| Formula | Case | Theory | Remark | Result |
|---|---|---|---|---|
| wurtzite ZnO with Mn on 8.33% of the cation sites | stress-free, one quasi-random Zn44Mn4O48 cell | HSE06 on r²SCAN+rVV10 geometries | this method missed its lab check; a structure has almost no gap, so the k-mesh may be too coarse | calculated bandgap (counting any defect levels) 1.63 eV |
| Sr-doped polar orthorhombic HfO2 (Pca2₁) with Sr on 6.25% of cation sites and charge-compensating vacancies on 3.12% of O sites | +2% biaxially strained (001) film, disorder represented by a single Hf30Sr2O62 SQS, concerted polarization flip via Pbcm as the oxygens pass between cations from one side of their plane to the other | HSE06 on r²SCAN+rVV10 geometries | - | calculated bandgap (at the transition state) 4.95 eV |